Formula & Symmetry & Functional & G [GPa] & Young modulus [GPa] \\
\hline
Cr5(PO4)4 & P-1 & r2SCAN+U & 48 & 122 \\
Sc5Sb4S & C2/m & r2SCAN & 45 & 112 \\
PtIr7 & No. 166 & r2SCAN+rVV10 & 215 & 542 \\
In3Te2S2 & No. 12 & r2SCAN+rVV10 & 23 & 59 \\
kyawthuite (BiSbO4) & C2/c & r2SCAN+rVV10 & 70 & 173 \\
Mo3Ba2O10 & No. 12 & r2SCAN+rVV10 & 61 & 156 \\
MnLaSrSbO6 & No. 7 & r2SCAN & 64 & 166 \\
Rh4TaMg3 & No. 47 & r2SCAN & 74 & 189 \\
Zr2TaC2 & P-3m1 & r2SCAN & 49 & 134 \\
TcMg2Sc3 & No. 164 & r2SCAN & 27 & 74 \\
Ta2Zr3C5 & No. 166 & r2SCAN & 203 & 489 \\
Y2BC2 & I4/mmm & PBEsol & 39 & 106 \\
zinc-blende indium nitride & - & r2SCAN & 54.8 & 145 \\
ScAlB2O6 & No. 148 & r2SCAN & 112 & 284 \\
ruthenium dinitride (RuN2) & No. 58 & r2SCAN & 181 & 454 \\
GaSiO3 & No. 15 & r2SCAN & 62 & 161 \\
GaBa4O & No. 63 & r2SCAN & 8 & 20 \\
Sc5SbSe4 & R-3m & r2SCAN & 46 & 117 \\
Sc3CoC4 & Immm & r2SCAN & 132 & 318 \\
AgYSi & No. 189 & r2SCAN & 60 & 148 \\
GdCa4Se5 & No. 87 & r2SCAN & 38 & 94 \\
silver selenate (Ag2SeO4) & No. 70 & r2SCAN+rVV10 & 10 & 30 \\
V2GaN & P63/mmc & PBEsol & 113 & 283 \\
Chevrel-phase YMo6S8 & R-3 & r2SCAN & 47 & 120 \\
NiYSi2 & No. 63 & r2SCAN & 73 & 184 \\
Sc5CS4 & No. 87 & r2SCAN & 73 & 178 \\
PbGe2O6 & No. 162 & r2SCAN & 98 & 251 \\
α-Cu2BaSe2 & - & r2SCAN+rVV10 & 33 & 85 \\
hexagonal iron germanide & No. 191 & r2SCAN & 65 & 165 \\
GaSi2Sb & No. 122 & r2SCAN+rVV10 & 47 & 116 \\
InSc3O & No. 221 & r2SCAN & 68 & 168 \\
Cu2CaSi2 & No. 139 & PBEsol & 59 & 149 \\